First-principles data

compound & space group & system & method & chemical isomer shift of Ru relative to ruthenium metal [mm/s] & Ru quadrupole interaction eQV_zz [mm/s] & electric field gradient (EFG) V$_{zz}$ at ruthenium nuclei [×10²¹ V/m²] & EFG asymmetry (Ru) \\
\hline
NbRu2Pd & P4/mmm & 99Ru Mössbauer spectrum & r2SCAN & -0.05 & -0.12 & -1.59 & 0.32 \\
CGa$_2$La$_2$Ru$_2$ & C2/m, No. 12 & 99Ru Mössbauer spectrum & r2SCAN & -0.13 & -0.07 & -0.88 & 0.25 \\
RuY$_{10}$Zn$_3$ & P6$_3$/mmc, No. 194 & 99Ru Mössbauer spectrum & r2SCAN & 0.37 & 0.77 & 9.92 & 0.00 \\
Ga$_3$Ge$_2$RuZr$_3$ & P-62m, No. 189 & 99Ru Mössbauer spectrum & r2SCAN & -0.26 & 0.16 & 2.12 & 0.00 \\
CaCoRuC2 & I-4m2 & 99Ru Mössbauer spectrum & r2SCAN & -0.06 & 0.80 & 10.4 & 0.00 \\
In$_4$LaRu & Cmcm, No. 63 & 99Ru Mössbauer spectrum & r2SCAN & -0.49 & -0.26 & -3.39 & 0.82 \\
6H-perovskite Ba$_3$BiO$_9$Ru$_2$ & - & 99Ru Mössbauer spectrum & r2SCAN & -0.12 & -0.75 & -9.69 & 0.11 \\
CuLa$_2$NRu & P4/mmm, No. 123 & 99Ru Mössbauer spectrum & r2SCAN & 0.00 & -1.44 & -18.6 & 0.00 \\